Simulation summary

Compound; Space group; Functional; Result; experiment
CuAu-I ordered InGaAs2; -; r2SCAN; "density 5.436 g/cm3; avg. NN distance r_NN 2.518 Å; unit-cell edge length a 4.154 Å; cell length c 5.918 Å; min. NN distance for Ga 2.484 Å"; -
HfScIr2; No. 131; r2SCAN; "density 14.75 g/cm3; avg. NN distance r_NN 2.804 Å; unit-cell edge length a 6.464 Å; cell length c 6.549 Å"; -
Cu2InBTe4; No. 82; r2SCAN; "density 6.120 g/cm3; avg. NN distance r_NN 2.445 Å; unit-cell edge length a 5.936 Å; cell length c 11.75 Å; average first-shell bond length around the Te site 2.317 Å"; -
Fe4InGaN2; No. 187; PBEsol; "density 8.245 g/cm3; avg. NN distance r_NN 2.098 Å; unit-cell edge length a 2.906 Å; cell length c 12.01 Å; mean Fe-site bond distance (CN = 3) 1.905 Å"; -
YZnGa2; No. 129; r2SCAN; "density 6.183 g/cm3; avg. NN distance r_NN 2.807 Å; unit-cell edge length a 4.140 Å; cell length c 9.204 Å; mean Ga-site bond distance (CN = 8) 2.927 Å"; -
Sc2Cu2Ga; No. 127; r2SCAN; "density 5.653 g/cm3; avg. NN distance r_NN 2.583 Å; unit-cell edge length a 6.900 Å; cell length c 3.537 Å; mean Ga-site bond distance (CN = 14) 3.059 Å"; -
BaAu2GeS2Se2; No. 18; HSE06; "density 6.297 g/cm3; avg. NN distance r_NN 2.424 Å; unit-cell edge length a 8.105 Å; b-axis lattice constant 8.238 Å; cell length c 6.524 Å; mean Ba-site bond distance (CN = 6) 3.410 Å"; -
WZrTiSe6; Cm; r2SCAN+rVV10; "density 6.544 g/cm3; avg. NN distance r_NN 2.566 Å; unit-cell edge length a 18.46 Å; b-axis lattice constant 3.543 Å; cell length c 6.183 Å; conventional-cell β 90.12 °"; -
MgHg2Zn2Te5; No. 20; HSE06; "density 6.123 g/cm3; avg. NN distance r_NN 2.730 Å; unit-cell edge length a 6.378 Å; b-axis lattice constant 31.86 Å; cell length c 6.377 Å"; -
HfZr2Li3; I4/mmm; r2SCAN; "density 5.662 g/cm3; avg. NN distance r_NN 2.883 Å; unit-cell edge length a 4.714 Å; cell length c 20.15 Å; mean Li-site bond distance (CN = 8) 2.894 Å"; -
Y2Ag2In3; No. 12; r2SCAN; "density 7.470 g/cm3; avg. NN distance r_NN 2.890 Å; unit-cell edge length a 10.99 Å; b-axis lattice constant 4.492 Å; cell length c 7.304 Å; conventional-cell β 114.6 °"; -
Hf2SnSe6; No. 12; r2SCAN+rVV10; "density 6.668 g/cm3; avg. NN distance r_NN 2.658 Å; unit-cell edge length a 16.86 Å; b-axis lattice constant 3.772 Å; cell length c 7.682 Å; conventional-cell β 104.6 °"; -
Y3FeIn; Pm-3m; PBEsol; "density 5.612 g/cm3; avg. NN distance r_NN 2.739 Å; unit-cell edge length a 5.058 Å; mean Y-site bond distance (CN = 2) 2.529 Å"; -
ScLu5N6; No. 12; PBEsol; "density 10.95 g/cm3; avg. NN distance r_NN 2.314 Å; unit-cell edge length a 5.714 Å; b-axis lattice constant 9.897 Å; cell length c 5.713 Å; conventional-cell β 109.5 °"; -
Zr2SnB; No. 166; r2SCAN; "density 6.663 g/cm3; avg. NN distance r_NN 2.576 Å; unit-cell edge length a 3.479 Å; cell length c 22.26 Å; mean Sn-site bond distance (CN = 6) 3.144 Å"; -
NbMo2S3Te2Se; No. 8; r2SCAN+D3(BJ); "density 6.165 g/cm3; avg. NN distance r_NN 2.485 Å; unit-cell edge length a 13.17 Å; b-axis lattice constant 3.379 Å; cell length c 10.18 Å; conventional-cell β 121.8 °"; -
TaW2BC; Pmc21; PBEsol; "density 16.41 g/cm3; avg. NN distance r_NN 2.326 Å; unit-cell edge length a 3.021 Å; b-axis lattice constant 6.152 Å; cell length c 6.223 Å; mean W-site bond distance (CN = 6) 2.362 Å"; -
YRhP; No. 109; PBEsol; "density 6.835 g/cm3; avg. NN distance r_NN 2.527 Å; unit-cell edge length a 3.913 Å; cell length c 14.14 Å; mean Y-site bond distance (CN = 12) 3.026 Å"; -
RhAuCd2In2; No. 123; r2SCAN; "density 9.412 g/cm3; avg. NN distance r_NN 2.744 Å"; -
AgCu3In3; No. 107; PBEsol; "density 8.996 g/cm3; avg. NN distance r_NN 2.685 Å"; -
VSi2C3; No. 8; r2SCAN; "density 3.653 g/cm3; avg. NN distance r_NN 1.895 Å; unit-cell edge length a 16.30 Å; b-axis lattice constant 3.112 Å; cell length c 5.128 Å; conventional-cell β 90.16 °"; -
La2GaTe; No. 166; r2SCAN; "density 5.975 g/cm3; avg. NN distance r_NN 3.189 Å; unit-cell edge length a 4.380 Å; cell length c 23.84 Å; min. NN distance for Ga 3.161 Å"; -
BaAg2SnSe4; No. 121; HSE06; "density 5.727 g/cm3; avg. NN distance r_NN 2.685 Å; unit-cell edge length a 7.292 Å; cell length c 8.589 Å; mean Sn-site bond distance (CN = 4) 2.526 Å"; BaAg2SnSe4 (orthorhombic, I222): density = 5.941 g/cm³ (calculated from X-ray cell)
SnPt2SSe5; No. 8; r2SCAN+D3(BJ); "density 7.618 g/cm3; avg. NN distance r_NN 2.497 Å; unit-cell edge length a 19.28 Å; b-axis lattice constant 3.729 Å; cell length c 5.673 Å; conventional-cell β 90.33 °"; -